MgFe<sub>3</sub>Ge<sub>2</sub>O<sub>8</sub> (R-3m, no. 166)
functional: r2SCAN+U
shear modulus: 74 GPa
Young's modulus: 196 GPa

KNa(HNO3)4(NO3)2 (P1)
functional: r2SCAN+D3
shear modulus: 6 GPa
Young's modulus: 15 GPa

HfSiSe (P-3m1, no. 164)
functional: r2SCAN+rVV10
shear modulus: 21 GPa
Young's modulus: 56 GPa

Be<sub>32</sub>NiTe<sub>32</sub> (R3m, no. 160)
functional: r²SCAN
shear modulus: 42 GPa
Young's modulus: 101 GPa

LiZr<sub>2</sub>N<sub>3</sub> (Immm, no. 71)
functional: r²SCAN
shear modulus: 123 GPa
Young's modulus: 303 GPa

Hf<sub>6</sub>BiTe (P4/mmm, no. 123)
functional: r²SCAN
shear modulus: 43 GPa
Young's modulus: 114 GPa

Li<sub>9</sub>Ir<sub>8</sub>Al<sub>19</sub> (P-31m, no. 162)
functional: r²SCAN
shear modulus: 70 GPa
Young's modulus: 179 GPa

Co<sub>3</sub>Al<sub>4</sub> (Ia-3d, no. 230)
functional: r²SCAN
shear modulus: 106 GPa
Young's modulus: 262 GPa